AlLu3N (space group #221)
functional: PET-OMAD-S (machine-learned potential)
v_L (polycrystal): 4.353 km s⁻¹
S-wave velocity of the polycrystalline material: 2.619 km s⁻¹
Debye temperature from elastic constants: 321.1 K

Ba2Pt2Zn (space group Immm)
functional: PBEsol
v_L (polycrystal): 3.036 km s⁻¹
S-wave velocity of the polycrystalline material: 1.501 km s⁻¹
Debye temperature from elastic constants: 172.0 K

WNb3Ta2C4 (space group #6)
functional: PBEsol
v_L (polycrystal): 6.374 km s⁻¹
S-wave velocity of the polycrystalline material: 3.502 km s⁻¹
Debye temperature from elastic constants: 502.2 K

Ru3NiZn2Ca4 (space group #8)
functional: PBEsol
v_L (polycrystal): 4.871 km s⁻¹
S-wave velocity of the polycrystalline material: 2.599 km s⁻¹
Debye temperature from elastic constants: 320.2 K

Cs3TeO4H (space group #215)
functional: MACE-MPA-0 (machine-learned potential)
v_L (polycrystal): 2.689 km s⁻¹
S-wave velocity of the polycrystalline material: 1.456 km s⁻¹
Debye temperature from elastic constants: 161.2 K

BiInTl3Ba4As3 (space group #8)
functional: PBEsol
v_L (polycrystal): 2.895 km s⁻¹
S-wave velocity of the polycrystalline material: 1.616 km s⁻¹
Debye temperature from elastic constants: 165.2 K

Mn3Zn2Al (space group Cmmm)
functional: PBEsol
v_L (polycrystal): 5.735 km s⁻¹
S-wave velocity of the polycrystalline material: 3.240 km s⁻¹
Debye temperature from elastic constants: 459.7 K

CoNi3In4 (space group Im-3m)
functional: MACE-MPA-0 (machine-learned potential)
v_L (polycrystal): 4.361 km s⁻¹
S-wave velocity of the polycrystalline material: 2.127 km s⁻¹
Debye temperature from elastic constants: 285.2 K

pyrite-type MgSe2 (space group #205)
functional: PET-OMAD-S (machine-learned potential)
v_L (polycrystal): 4.372 km s⁻¹
S-wave velocity of the polycrystalline material: 2.447 km s⁻¹
Debye temperature from elastic constants: 289.2 K

Al2Ti6O (space group #225)
functional: r²SCAN
v_L (polycrystal): 7.225 km s⁻¹
S-wave velocity of the polycrystalline material: 3.844 km s⁻¹
Debye temperature from elastic constants: 518.0 K

Au6Nb2Ta (space group #166)
functional: PBEsol
v_L (polycrystal): 4.286 km s⁻¹
S-wave velocity of the polycrystalline material: 2.117 km s⁻¹
Debye temperature from elastic constants: 276.2 K

Ga5InRh4Ru2 (space group #139)
functional: PBEsol
v_L (polycrystal): 5.466 km s⁻¹
S-wave velocity of the polycrystalline material: 2.798 km s⁻¹
Debye temperature from elastic constants: 388.6 K